We ran r²SCAN on V$_{2}$CrRh$_{5}$ (Amm2, orthorhombic) (remark: not the ground state) and found that its density is 10.33 g/cm3, its mean nearest-neighbor separation is 2.625 Å, its lattice parameter a is 4.297 Å, its unit cell dimension b is 5.415 Å, its cell parameter along the c axis is 9.238 Å and its mean bond length at the Cr site for 12-fold coordination is 2.671 Å.
We ran GGA-PBEsol on K$_{2}$PdS$_{2}$ (Cmc2$_{1}$, orthorhombic) and found that its lowest q = 0 optical phonon frequency ν$_{opt}$ (minus sign if imaginary) is 24.34 cm⁻¹.
When MgFe2O4 (P2/m) is calculated with GGA-PBEsol (remark: doubtful: a label or description may not fit the structure that was computed), the lattice parameter a is 5.176 Å, the unit cell dimension b is 3.062 Å and the cell parameter along the c axis is 5.207 Å.
When LaSnSe (I4/mmm, tetragonal) is calculated with optPBE-vdW, the average DOS within approximately ±0.4 eV of the Fermi level is 0.514 states/eV per atom.
When a neutral interstitial F atom in Zr$_{2}$Sn$_{3}$S$_{3}$Se$_{7}$ (Cm, monoclinic) (30-atom host supercell, chemical potentials taken from the elemental phases) is calculated with r²SCAN+D3(BJ), the energy of formation is -2.61 eV.
When a freestanding sheet of BiIn$_{2}$SbTe$_{6}$ (Pm, monoclinic) (2-layer-thick film) is calculated with r²SCAN+D3(BJ), the mean nearest-neighbor separation is 2.954 Å, the out-of-plane distance between the outermost atoms is 17.43 Å and the average layer spacing d$_{avg}$ is 10.26 Å.
When Br substituting for Se in a sheet of Bi2S2Se (1 in 7) is calculated with GGA-PBEsol, the vacuum work function is 4.78 eV.
When a freestanding sheet of CrGe$_{2}$F$_{6}$ (P$\bar{1}$, triclinic) (2-layer-thick film) is calculated with r²SCAN+rVV10, the net magnetic moment μ is 0.44 μB per atom.